First-principles data

[rigid-ion Morse (force field)] SnGe2O6 in No. 5: G_Hill = 11.96 GPa, Hill Young's modulus E_H = 32.62 GPa, ω_max(Γ) of the simulation cell = 1007 1/cm, VRH Poisson's ratio = 0.363, longitudinal wave velocity of the polycrystalline aggregate = 4.375 km s⁻¹, transverse elastic wave velocity in the polycrystal = 2.026 km s⁻¹
[DFT (PBEsol)] In3Ga2As3Sb2 in No. 160, (11-20) facet, 8.6 Å slab: E_surf = 0.46 J/m²
[Stillinger-Weber (force field)] Cd2Hg2ZnS5 in No. 44: G_Hill = 29.06 GPa, Hill Young's modulus E_H = 76.41 GPa, VRH Poisson's ratio = 0.315, longitudinal wave velocity of the polycrystalline aggregate = 4.256 km s⁻¹, transverse elastic wave velocity in the polycrystal = 2.213 km s⁻¹, θ_D from elastic constants = 256.2 K
[SevenNet-0 (machine-learned potential)] KCl, (110) facet, 20.3 Å slab: E_surf = 0.28 J/m² [observed: KCl (Fm-3m): mean surface energy 0.11 J/m² (298 K)]